{"formula": "Hf15In4Al", "sg": "P4/mmm", "xc": "r²SCAN", "resistivity times mean free path along worst axis [×10⁻¹⁶ Ω m²]": 19.9}
{"formula": "MgZr2Pd2", "sg": "P4/mbm", "xc": "r²SCAN", "resistivity times mean free path along worst axis [×10⁻¹⁶ Ω m²]": 22.8}
{"formula": "Zr8Co3Zn", "sg": "C222", "xc": "r²SCAN", "resistivity times mean free path along worst axis [×10⁻¹⁶ Ω m²]": 23.3, "spin polarisation of current [%]": 16}
{"formula": "ScZr2Cu2", "sg": "P4/mbm", "xc": "r²SCAN", "resistivity times mean free path along worst axis [×10⁻¹⁶ Ω m²]": 23.7}
{"formula": "La4YS7", "sg": "Cm", "xc": "r2SCAN+rVV10", "resistivity times mean free path along worst axis [×10⁻¹⁶ Ω m²]": 260}
{"formula": "TaMoPt6", "sg": "Pmm2", "xc": "r²SCAN", "resistivity times mean free path along worst axis [×10⁻¹⁶ Ω m²]": 54.2}
{"formula": "SrCaSnN", "sg": "Cmcm", "xc": "r²SCAN", "resistivity times mean free path along worst axis [×10⁻¹⁶ Ω m²]": 719}
{"formula": "LaNi2Zn2", "sg": "I4/mmm", "xc": "r²SCAN", "resistivity times mean free path along worst axis [×10⁻¹⁶ Ω m²]": 17.7}
{"formula": "La2GeSi", "sg": "Amm2", "xc": "r²SCAN", "resistivity times mean free path along worst axis [×10⁻¹⁶ Ω m²]": 57.8}
{"formula": "YAu11Ga", "sg": "C2/m", "xc": "r²SCAN", "resistivity times mean free path along worst axis [×10⁻¹⁶ Ω m²]": 20.2}
{"formula": "La2ScIn", "sg": "P4/mmm", "xc": "r²SCAN", "resistivity times mean free path along worst axis [×10⁻¹⁶ Ω m²]": 21.5}
{"formula": "Gd2RhGa4Ge2", "sg": "I4/mmm", "xc": "r²SCAN", "resistivity times mean free path along worst axis [×10⁻¹⁶ Ω m²]": 53.6}
{"formula": "LiPrSn2", "sg": "Cmcm", "xc": "r²SCAN", "resistivity times mean free path along worst axis [×10⁻¹⁶ Ω m²]": 68.4}
{"formula": "Mg3ZnGa", "sg": "C2/m", "xc": "r²SCAN", "resistivity times mean free path along worst axis [×10⁻¹⁶ Ω m²]": 16.9}
{"formula": "Rh2VIn", "sg": "P4/mmm", "xc": "r²SCAN", "resistivity times mean free path along worst axis [×10⁻¹⁶ Ω m²]": 24.1}
{"formula": "Ir4PtAl5", "sg": "P4/mmm", "xc": "r²SCAN", "resistivity times mean free path along worst axis [×10⁻¹⁶ Ω m²]": 25.0}
{"formula": "Ba2PtZn2", "sg": "C2/m", "xc": "r²SCAN", "resistivity times mean free path along worst axis [×10⁻¹⁶ Ω m²]": 33.4}
{"formula": "YAg3F7", "sg": "Cm", "xc": "r²SCAN", "resistivity times mean free path along worst axis [×10⁻¹⁶ Ω m²]": 410, "spin polarisation of current [%]": -100}
{"formula": "Cs3Ag2BaBr9", "sg": "P-3m1", "xc": "r2SCAN+rVV10", "resistivity times mean free path along worst axis [×10⁻¹⁶ Ω m²]": 147}
{"formula": "TiCuIn", "sg": "P6_3/mmc", "xc": "r²SCAN", "resistivity times mean free path along worst axis [×10⁻¹⁶ Ω m²]": 27.5}
{"formula": "BaMnAgP", "sg": "P4/nmm", "xc": "r²SCAN", "resistivity times mean free path along worst axis [×10⁻¹⁶ Ω m²]": 95.3}
{"formula": "Sc3RhPtGa3Ge", "sg": "P-6", "xc": "r²SCAN", "resistivity times mean free path along worst axis [×10⁻¹⁶ Ω m²]": 31.8}
{"formula": "Sc4MnZn3", "sg": "P4/mmm", "xc": "r²SCAN", "resistivity times mean free path along worst axis [×10⁻¹⁶ Ω m²]": 19.8, "spin polarisation of current [%]": 36}
{"formula": "Y5ScAs6", "sg": "C2/m", "xc": "r²SCAN", "resistivity times mean free path along worst axis [×10⁻¹⁶ Ω m²]": 91.7}